DFT results

Calculations on Ta3V3Rh2 in R32 with hybrid DFT (HSE06) yield a theoretical band gap of 0.00 eV.